Simulation summary

dissociation of gas-phase OsCl4⁺ into OsCl3⁺ and Cl by ωB97M-V//ωB97X-D3(BJ) (remark: not checked against measurements) → E_diss at 0 K 2.48 eV
clean Mo(110) surface, reaction [S]* + Mo(CO)6 → [S]Mo(CO)5* + CO at a full inhibitor layer of hexanethiol (bound by HexSH → C6H13* + S* + ½ H2; 2.6 per nm²), 1.54 nm² cell by r²SCAN+rVV10 (remark: an unconfirmed saddle) → Bader charge on the reacting S atom in the transition state -0.93 e, Bader charge on the reacting Mo atom in the transition state 1.43 e, Bader charge on the reacting C atom in the transition state 1.12 e
amorphous Ta2O5 with 4.7 OH per nm², reaction Ru(C6H6)(chd) → Ru(C6H6)* + chd (Ru(C6H6)(chd) = (benzene)(1,3-cyclohexadiene)ruthenium), 1.27 nm² cell by r²SCAN+rVV10 (remark: one patch of a glass that a learned potential made; the slab has a lower form) → length of the Ru-O bond created by the reaction, measured in the product 2.18 Å
the gas-phase dissociative ionization e⁻ + (SiMe2OMe)2O → CH3OSi(CH3)OSi(CH3)2OCH3⁺ (rearranged) + CH3 + 2 e⁻, parent molecule: 1,3-dimethoxytetramethyldisiloxane by r²SCAN-D4//ωB97X-D3(BJ) (remark: not checked against measurements) → minimum energy thermochemically required for the reaction at 0 K 8.62 eV
the aqueous equilibrium [YF2(H2O)6]⁺ + F⁻ ⇌ [YF3(H2O)4] + 2 H2O by ωB97M-V/C-PCM//B3LYP-D4 with no outer waters (remark: the same calculation in ωB97M-V/SMD missed its lab check) → log10 K_assoc at T = 25 °C 15.5
pristine TiN(100), MoCl5 adsorbed on a full inhibitor layer of butyltrihydroxysilane (bound by Si(nBu)(OH)3 → SiC4H11O3* + ½ H2; 5.6 per nm²), less one molecule per cell,, 1.78 nm² cell by transition-state theory on optB88-vdW//r²SCAN+rVV10 (remark: not checked against measurements; the adsorbed precursor is ionized, so this holds only at about one per cell; with estimated vibrations) → Arrhenius parameter Ea of molecular desorption at 400 °C 1.37 eV, log10 of the rate constant for non-dissociative desorption in s⁻¹ at 250 °C 3.6, log10 of the rate constant for non-dissociative desorption in s⁻¹ at 400 °C 6.6, log10 of the rate constant for non-dissociative desorption in s⁻¹ at 550 °C 8.4
SrSnO3 perovskite, (001) film at +2% biaxial strain, space group Pnma, pseudocubic axes a ≤ b, single domain at 0 K and fixed strain by r²SCAN+rVV10 with PBEsol's Born charges and ε∞ (remark: not checked against measurements) → static relative permittivity εr (lowest principal value) 15.5, intermediate principal static dielectric constant 16.1, static dielectric constant εs (largest principal component) 20.8
Cl-terminated Si(100)-(2×1) (one Cl per dimer atom), C atom (in C11H13Hf; bonded to 3 H and Hf) of reacted HfCp2Me2 (split into C11H13ClHf (with Cl from the slab, with no bond to the surface) and CH3 (on Si)), coverage 0.85 per nm² by PBEsol ΔSCF on r²SCAN+rVV10 geometries (remark: its lab check passed, but had no case like this; other products may be lower) → carbon 1s ionisation energy referred to the adsorbate-free surface's vacuum level after calibration against a single measured line 288.18 eV
m-hafnium(IV) oxide, pair made of nitrogen at an interstitial site and nitrogen at an interstitial site (N_i–N_i), charge +1, spin 1/2, about C1 symmetry, nucleus: Hf with 7 O at 2.08 to 2.30 Å and 1 N at 2.39 Å, 3.27 Å from the atom with the most spin by HSE06 hybrid DFT (remark: this charge is never the stable one; the isotropic part lacks core polarization) → ¹⁷⁷Hf HFC principal value Aii (lowest in magnitude) -3.23 MHz, ¹⁷⁷Hf principal hyperfine coupling constant (middle by magnitude) -7.44 MHz, principal component of A(¹⁷⁷Hf) with the largest absolute value -7.71 MHz
GaRhLi2 [F-43m, no. 216], averaged over orientations, single crystal with fully diffuse surfaces by RPBE + a Boltzmann size-effect model (remark: not checked against measurements; its bulk resistivity comes from a calculation that missed its lab check) → resistivity at 295 K for a film thickness of 5 nm 17.9 uOhm cm, resistivity at 295 K for a film thickness of 10 nm 13.4 uOhm cm, resistivity at 295 K for a film thickness of 20 nm 11.0 uOhm cm, resistivity at 295 K for a film thickness of 50 nm 9.51 uOhm cm
InF3(01-12), ligand transfer F* + AlCl(CH3)2 → CH3* + AlFCl(CH3), which hands CH3 to a top In atom (originally bonded to 6 F), 1.17 nm² cell by HSE06-D3(BJ)//r²SCAN+rVV10 (remark: r2SCAN+rVV10 missed its lab check on barriers) → activation energy from the adsorbed state 0.43 eV, energy of the TS referenced to the separated reactants -1.74 eV, transition-state energy relative to the adsorbed products 0.27 eV, highest overall barrier between any state and a later state, with the desorption step counted 1.76 eV
cleavage of the Si–C bond in Si(OH)2F-CH3, a molecular model of low-k organosilicate glass, by aqueous HF, 3 further explicit waters, etchant at 1 mol/L, associative path by LC-ωPBE-D3(BJ)/SMD//B3LYP-D4 (remark: this method missed its lab check) → Gibbs free energy barrier at 25 °C (largest rise from the reactants or any preceding minimum) 152.0 kJ mol⁻¹, per-bond log10 TST rate (rate in s⁻¹) for 1 M etchant at T = 25 °C -13.8
amorphous InGaZnO4, O atom (of a hydroxyl; neighbours Zn at 2.02 Å (which has 5 O), Zn at 2.06 Å (5 O), In at 2.22 Å (6 O); H at 0.973 Å; 0.97 Å from the defect) at interstitial H (charge -1; as a hydroxyl; nearest metals Zn at 2.4 Å, Zn at 2.5 Å, Ga at 2.5 Å, Ga at 2.5 Å and In at 2.8 Å) by LAK ΔSCF on r²SCAN geometries (remark: a learned potential made the glass; metals trap two of the electrons, and in HSE06 such forms are almost never as stable as charge +1; without the cell's charged background, about 0.2 eV higher per unit of positive charge) → O 1s core-level binding energy shift relative to the O average in the defect-free film 1.14 eV
alpha-quartz silicon(IV) oxide, substitutional germanium impurity at the silicon site (Ge_Si) by r2SCAN meta-GGA (remark: this charge state isn't settled) → nearest-neighbor Ge-O distance (charge state +1) 1.71 Å, off-centre displacement of the Ge atom at charge +1 0.20 Å
amorphous Ga-Zn oxide (Ga:Zn = 1:1), O atom (bonded to 1 Ga and 2 Zn at 1.84 to 2.03 Å), defect-free, quenched sample 1 by r²SCAN with semicore states (remark: such values missed their lab check; a learned potential made the glass) → oxygen-17 quadrupolar coupling C_Q 3.69 MHz
subsurface interstitial P under the Ni-terminated δ-Ni2Si(100) surface, axes b < a < c, 1.9 P atoms/nm², most stable site up to 2.15 Å deep by rev-vdW-DF2 (remark: a host atom moved far off its site) → vibrational wavenumber of P in the frozen host (lowest of its three modes) 256 cm-1, ν_mid(P) (middle of 3 modes, fixed host) 332 cm-1, P vibrational frequency (highest of three modes, frozen lattice) 338 cm-1